Computed values

Calculations on the reaction in water in which HF, acting with H3PO4, cleaves the Si–O bond of a Si(OSiH3)F2-OSiH3 cluster used to model SiO2 (1 M pre-complexed etchant, +3 explicit H2O, associative route) with ωB97M-V/SMD//B3LYP-D4 (remark: this method missed its lab check) yield a Gibbs energy of the reactant complex relative to the separated reactants (25 °C) of 32.4 kJ/mol, a Gibbs energy of the first transition state relative to the separated reactants (Si-F forms, 25 °C) of 53.3 kJ/mol, a Gibbs energy of the first intermediate relative to the separated reactants (adduct, 25 °C) of 24.7 kJ/mol, a Gibbs energy of the second intermediate relative to the separated reactants (adduct, 25 °C) of 36.8 kJ/mol, a Gibbs energy of the third transition state relative to the separated reactants (Si-O breaks, 25 °C) of 45.8 kJ/mol and a Gibbs energy of the product complex relative to the separated reactants (25 °C) of 34.9 kJ/mol.